Task: estimate the r²SCAN result for the recoil ejection of SiCl from the surface of Si(111), with one Cl on each top Si atom (kick along the outward normal to the group SiCl as a whole, which has 3 Si-Si bonds to the surface and whose Si lies 2.06 Å below the highest atom, 1.15 nm² cell at 0 K).
Answer: mean length of its Si-Si bonds to the surface (before the kick) 2.35 Å, Si-Cl bond length within the group (before the kick) 2.06 Å and Q$_{Bader}$(group) before recoil 0.04 e